First-principles data

crystal & symmetry & theory & result \\
\hline
La6PtSe5 & C2/m & r2SCAN+rVV10 & color coordinate L* 49; CIELAB a* (+ red, − green) 22; CIELAB b* -5; C*$_{ab}$ 22 \\
BaNd$_2$ZnS$_5$ & I4/mcm & DFT-r2SCAN & elastic stiffness constant C$_{11}$ 108 GPa; elastic stiffness constant C$_{12}$ 48.8 GPa; elastic stiffness constant C$_{13}$ 41.6 GPa; elastic stiffness constant C$_{33}$ 125 GPa; elastic stiffness constant C$_{44}$ 37.7 GPa; elastic stiffness constant C$_{66}$ 41.8 GPa \\